Simulation summary

crystal	space group	system	method	remark	result
monoclinic hafnium oxide	P2<sub>1</sub>/c	complex formed by a C atom occupying an O lattice site and a La atom occupying a Hf lattice site, on the O site with 4 Hf neighbours at a mean 2.20 Å, net spin 1 μB at charge -2 and 0 μB at charge -3, in a metastable form at charge -3	HSE06 hybrid DFT	the pair isn't bound at some charges; such barriers missed their lab check, and real ones can be far lower	classical thermal barrier for electron capture from the 1D configuration-coordinate model, starting charge state -2 0.20 eV; Marcus barrier for conduction-band electron capture by the -2 charge state 0.18 eV
wurtzite aluminum nitride	P6<sub>3</sub>mc	complex formed by a Hf atom occupying an Al lattice site and a vacant N site, net spin 1 μB at charge +3 and 0 μB at charge +2	HISS	the pair isn't bound at some charges; such barriers missed their lab check, and real ones can be far lower	classical barrier to hole trapping by the defect in charge state +2, from configuration-coordinate curves 0.01 eV; Marcus barrier height for hole trapping at the defect with charge +2 0.01 eV
ordered Hf<sub>0.5</sub>Zr<sub>0.5</sub>O<sub>2</sub>	Pc	S atom occupying an O lattice site, on the O site with 2 Hf + 1 Zr neighbours at a mean 2.11 Å, net spin 1 μB at charge +1 and 0 μB at charge 0	r2SCAN meta-GGA	one charge is never the lowest (negative U); the host also self-traps holes; from an extrapolated curve; such barriers missed their lab check, and real ones can be far lower	classical barrier to hole trapping by the defect in charge state 0, from configuration-coordinate curves 0.00 eV
tungstenite (tungsten disulfide)	P6<sub>3</sub>/mmc	interstitial H, net spin 1 μB at charge 0 and 0 μB at charge -1	HISS	such barriers missed their lab check, and real ones can be far lower	classical thermal barrier for electron capture from the 1D configuration-coordinate model, starting charge state 0 0.06 eV; Marcus barrier for conduction-band electron capture by the 0 charge state 0.09 eV
bixbyite indium oxide	Ia-3	complex formed by a N atom occupying an O lattice site and a vacant O site, net spin 1 μB at charge +2 and 0 μB at charge +1, in a metastable form at charge +2	HISS	one charge is never the lowest (negative U); the host also self-traps holes; such barriers missed their lab check, and real ones can be far lower	classical barrier to hole trapping by the defect in charge state +1, from configuration-coordinate curves 0.06 eV; Marcus barrier height for hole trapping at the defect with charge +1 0.01 eV
diamond cubic silicon	Fd-3m	complex formed by substitutional Se and substitutional Sn, net spin 0 μB at charge +2 and 1 μB at charge +1	DD-r2SCAN	such barriers missed their lab check, and real ones can be far lower	classical barrier to hole trapping by the defect in charge state +1, from configuration-coordinate curves 1.38 eV; Marcus barrier height for hole trapping at the defect with charge +1 1.59 eV
m-zirconia	-	interstitial C, net spin 1 μB at charge +3 and 0 μB at charge +2, in a metastable form at charge +3	r2SCAN meta-GGA	one charge is never the lowest (negative U); the host also self-traps holes; such barriers missed their lab check, and real ones can be far lower	classical barrier to hole trapping by the defect in charge state +2, from configuration-coordinate curves 0.12 eV
α-gallium nitride	-	complex formed by an O atom occupying a N lattice site and interstitial H, net spin 0 μB at charge +2 and 1 μB at charge +1, in a metastable form at charge +2	DD-r2SCAN	one charge is never the lowest (negative U); the pair isn't bound at some charges; such barriers missed their lab check, and real ones can be far lower	classical barrier to hole trapping by the defect in charge state +1, from configuration-coordinate curves 1.40 eV